Calculated properties

| Formula | Space group | Case | Method | Remark | Result |
|---|---|---|---|---|---|
| α-cristobalite SiO2(101) with 4.9 single silanols per nm² | - | reaction O-AlMe2* + tBuOH → O-AlMe(OtBu)* + CH4 (co-reactant's ligand exchange; following O-H* + AlMe3 → O-AlMe2* + CH4; the grafted Al is bonded to one O and one OH of the surface), 1.63 nm² cell | transition-state theory on rev-vdW-DF2//r2SCAN+rVV10 | r2SCAN+rVV10 missed its lab check on barriers | common logarithm of the rate coefficient in s⁻¹ for reaction from the adsorbed state at T = 100 °C 3.9; common logarithm of the rate coefficient in s⁻¹ for reaction from the adsorbed state at T = 200 °C 5.8; common logarithm of the rate coefficient in s⁻¹ for reaction from the adsorbed state at T = 300 °C 7.0; common logarithm of the rate coefficient in s⁻¹ for reaction from the adsorbed state at T = 400 °C 7.8 |
| precursor complex in the gas-phase ligand metathesis of NbH$_{3}$F$_{2}$ with AlH$_{3}$ giving NbH$_{4}$F and AlH$_{2}$F | - | 2S+1 = 1 | ωB97M-V//ωB97X-D3(BJ) | not checked against measurements | relative enthalpy ΔH at 298 K (isolated reactants taken as zero) -107.5 kJ mol⁻¹ |
| Rh2 cluster adsorbed on Si(111) with 1 ML H (H to top Si atom ratio of 1:1) | - | putative ground state, reactive adsorption included | r2SCAN+rVV10 | an atom lies within the surface; the lowest form lies wholly beneath the top layer; it reacts with the surface, and a lower structure may well be missing | closest contact with a surface Si atom 2.35 angstrom |
| uncovered monoclinic HfO$_{2}$($\bar{1}$11) | - | reaction WF5* → WF4* + F* (further dissociation; following WF6 → WF5* + F*; the grafted W is bonded to two O of the surface), 1.31 nm² slab cell | HSE06-D3(BJ)//r2SCAN+rVV10 | not checked against measurements | reaction energy (negative = exothermic) -0.82 eV; E$_{rxn}$ to the product, at the best site located -1.76 eV |
| perovskite (BaZrO$_{3}$)_8 cell with Y occupying 1 and Ta occupying 1 of the Zr positions | - | lowest in energy of the arrangements tried, relaxed to σ$_{ij}$ = 0, P4/m space group | HSE06 on r2SCAN+rVV10 geometries | not checked against measurements | calculated band-gap energy 4.41 eV |
| reaction HfCpCl3* + SiH3* → HfCpCl2* + SiH3Cl* on Si-terminated HfSi(210) (axes b < c < a) | - | - | r2SCAN+rVV10//rev-vdW-DF2 | this method puts whole depositions too far uphill | ΔE of reaction with adsorbates at infinite separation 0.10 eV |
| MoO(C$_{6}$H$_{6}$)(a) → Mo(C$_{6}$H$_{6}$)(a) + O(a) on the Mo(110) surface with a preadsorbed oxygen density of 10.7 atoms/nm² | - | simulation cell of 1.12 nm² in the surface plane | rev-vdW-DF2 | the layer has a lower arrangement that the search missed; the barrier may be far too high, as the path may not begin at the reactant's lowest pose; the layer rearranges into a higher form than its reference, and a lower one may exist | d$_{TS}$(Mo-O), breaking bond 2.88 angstrom; imaginary frequency of the transition state (magnitude, rigid slab) 62 cm-1; net QTAIM charge on the adsorbate in the transition state -0.53 e; ZPVE correction to the forward barrier height -0.04 eV |
| the reactant complex of the gas-phase ligand exchange ZrH2F2 + AlH3 → ZrH3F + AlH2F | - | singlet | PBE0-D3(BJ)//ωB97X-D3(BJ) | not checked against measurements | relative enthalpy ΔH at 298 K (isolated reactants taken as zero) -168.7 kJ mol⁻¹ |
| shorted FeCAP made of (001)-oriented Pca21 Hf$_{0.5}$Zr$_{0.5}$O$_{2}$ and (111)-oriented, tantalum-terminated TaN electrodes | - | film: 8 cation layers of ordered alloy, electrodes: rock-salt TaN strained to film, model: abrupt and single-domain, P reference: cubic fluorite, top interface: 1/2 F added per outermost cation, P direction: away from top | r2SCAN+rVV10 | not checked against measurements; an electrode reconstructed; an electrode reconstructed in the reference capacitor | change in conduction band offset at the top electrode relative to the stoichiometric interface 0.34 eV |
| monoclinic ZrO$_{2}$ | P2$_{1}$/c, #14 | complex of a F substitutional on O and a La substitutional on Zr, charge +1, spin 1/2, on the O site with 3 Zr at a mean 2.09 Å, about C1 symmetry, nucleus: Zr with 7 O at 2.02 to 2.37 Å, 2.12 Å from the atom with the most spin | r2SCAN on HSE06 geometries | a lower, rearranged state exists; the isotropic part lacks core polarization; in a test radical the isotropic part was over 25% off the all-electron value | ⁹¹Zr anisotropic hyperfine coupling constant b (A∥ = a + 2b) -1.32 MHz |
| Mg at the Σ5 (310)[001] symmetric tilt grain boundary in fcc Al | - | substituting for Al, 0.99 solute atoms per nm² | LAK + Landauer transport | the same calculation in r2SCAN missed its lab check on pure metals' clean boundaries; may not be converged | increase in resistance-area product over the clean boundary 0.029 fΩ m²; resistance–area product (RA) 0.379 fΩ m²; mean reflection coefficient for electrons 34.8 %; Landauer conductance per unit area 0.9185 ×10¹⁵ S/m² |
| V_O+F near the SiO$_{2}$/Si$_{0.75}$Ge$_{0.25}$(110) interface, with the Si$_{0.75}$Ge$_{0.25}$ strained to Si | - | depth in a-SiO$_{2}$ = 0.3 Å, relative to interface 1 | r2SCAN | one site in one model; not checked against measurements | energy change upon passivation, with atoms supplied by or released as F$_{2}$ molecules and the Fermi energy at the center of the Si$_{0.75}$Ge$_{0.25}$ bandgap (negative when exothermic) -3.32 eV; passivation energy ΔE$_{pass}$ with HF as precursor and 1/2 H$_{2}$ as by-product (negative = exothermic), E$_{F}$ at midgap of Si$_{0.75}$Ge$_{0.25}$ -0.50 eV |